tetragonal CsRbK$_{4}$O$_{3}$ [I4mm, No. 107] by r²SCAN -> heat of formation -1.12 eV per atom
Sr2GeP4 [I-42d], gap: G0W0, wavelength: 808, thickness: 500 by r²SCAN with independent particles and G0W0's gap -> polarization-dependent absorption edge shift 0.43 eV, α(808 nm) 0.61 per μm, theoretical maximum solar cell efficiency for a film 500 nm thick 24.2 %, independent-particle electronic dielectric constant 8.44
LiVB4 [P6/mmm] by r²SCAN -> heat of formation -0.44 eV per atom
LiCo(SO4)2 [C2/m] by PBE+U -> net magnetic moment μ 0.00 μB per atom
tetragonal Rb$_{2}$SnBr$_{4}$Cl$_{2}$ [I4/mmm, No. 139] by HSEsol -> calculated VBM–CBM gap 2.63 eV
monoclinic AgMnO$_{2}$ [C2/m, No. 12] by GGA-PBE -> highest magnetic moment on any atom 3.09 μB, magnetisation μ$_{0M}$ 0.00 T, ferromagnetic stabilization energy relative to the lowest competing magnetic order -89 meV per magnetic atom
triclinic ordered PdBr$_{0.5}$Cl$_{1.5}$ [P$\bar{1}$, No. 2] by r²SCAN+rVV10 -> density 4.62 g/cm3, energy relative to competing phases 40 meV atom⁻¹, cohesive energy of the solid 2.98 eV per atom
Li2PtO6H6 [P-31m] by HSE -> calculated E$_{g}$^dir 4.17 eV